We ran PET-OMAD-S (machine-learned potential) on Sc$_2$Ta$_2$GaAs (F222) and found that its lowest optical phonon at the zone centre (negative if imaginary) is 73.05 cm⁻¹.

We ran PET-MAD-S 1.6 (machine-learned potential) on YScN$_2$ (C2/m) and found that its lowest optical phonon at the zone centre (negative if imaginary) is 152.3 cm⁻¹.

When TiCrH (Amm2) is calculated with PBE, the lowest optical phonon at the zone centre (negative if imaginary) is 173.2 cm⁻¹.

When ordered GaAs$_{0.8}$Sb$_{0.2}$ (R3m) is calculated with PBE, the lowest optical phonon at the zone centre (negative if imaginary) is 36.15 cm⁻¹.

When PbSnSSe (R3m) is calculated with LDA, the lowest optical phonon at the zone centre (negative if imaginary) is 24.49 cm⁻¹.

We ran MACE-MPA-0 (machine-learned potential) on W$_6$Mo (R-3) and found that its lowest optical phonon at the zone centre (negative if imaginary) is 134.2 cm⁻¹.

When ordered PtGe$_{0.5}$Si$_{0.5}$ (Pmma) is calculated with PBE, the lowest optical phonon at the zone centre (negative if imaginary) is 52.15 cm⁻¹.

When In5As3Sb2 (R3m) is calculated with MACE-MPA-0+D3(BJ) (machine-learned potential), the lowest optical phonon at the zone centre (negative if imaginary) is 24.01 cm⁻¹.

We ran MACE-MPA-0 (machine-learned potential) on ZnSnCTe (R3m) and found that its lowest optical phonon at the zone centre (negative if imaginary) is 48.49 cm⁻¹.

We ran PET-OMAD-S+D3(BJ) (machine-learned potential) on Sn$_2$GeSe$_6$ (R-3) and found that its lowest optical phonon at the zone centre (negative if imaginary) is 66.42 cm⁻¹.

When TiMo2 (P21/m) is calculated with PET-OMat-S (machine-learned potential), the lowest optical phonon at the zone centre (negative if imaginary) is 126.5 cm⁻¹.

When TiVO4 (P-421m) is calculated with PBEsol, the lowest optical phonon at the zone centre (negative if imaginary) is 65.81 cm⁻¹.